DFT results

At the LAK on r²SCAN geometries level, a Zn atom (bonded to 4 O; 3.89 Å from the defect) at an O vacancy holding one H (charge -1; as H on metal; the missing O was bonded to 2 In, 1 Ga and 1 Zn; nearest metals Ga at 1.8 Å, Zn at 1.9 Å, In at 2.3 Å, In at 3.5 Å and In at 3.6 Å) in a-InGaZnO4 cooled at a rate of 270 × 10¹² K/s (remark: such values missed their lab check; a learned potential made the glass; metals trap two of the electrons, and in HSE06 such forms are almost never as stable as charge +1; includes a lasting rearrangement of the glass) shows an electric quadrupole interaction constant C_Q(⁶⁷Zn) of 20.6 MHz.

According to LAK on r²SCAN geometries, a Zn atom (bonded to 4 O; 3.71 Å from the defect) at interstitial H (charge -1; as a hydroxyl; nearest metals Ga at 2.3 Å, Zn at 2.4 Å, Ga at 2.7 Å, Ga at 2.8 Å and Zn at 2.9 Å) in amorphous Ga-Zn oxide (Ga:Zn = 1:2) (remark: such values missed their lab check; a learned potential made the glass; metals trap two of the electrons, and in HSE06 such forms are almost never as stable as charge +1) has an electric quadrupole interaction constant C_Q(⁶⁷Zn) of -16.4 MHz.

At the HSE06 on r²SCAN geometries level, a Zn atom (bonded to 4 O; 3.24 Å from the defect) at interstitial H (charge +1; as a hydroxyl; nearest metals Zn at 2.3 Å, Zn at 2.4 Å, Zn at 2.5 Å, Zn at 2.7 Å and Zn at 3.0 Å) in amorphous Ga-Zn oxide (Ga:Zn = 1:5) (remark: such values missed their lab check; a learned potential made the glass) shows an electric quadrupole interaction constant C_Q(⁶⁷Zn) of 18.5 MHz.

According to LAK on r²SCAN geometries, a Zn atom (neighbours O at 1.89, 1.90 and 1.90 Å; nearest metal Zn at 3.01 Å; 2.31 Å from the defect) at an O vacancy (charge +2; the missing O was bonded to 1 In and 3 Zn; nearest metals Zn at 2.0 Å, Zn at 2.3 Å, In at 2.4 Å, Zn at 2.6 Å and Zn at 3.3 Å) in amorphous InGaZnO_x (In/Ga/Zn molar ratio 1/1/4) (remark: such values missed their lab check; a learned potential made the glass) has an electric quadrupole interaction constant C_Q(⁶⁷Zn) of 54.7 MHz and a ηQ of 0.23.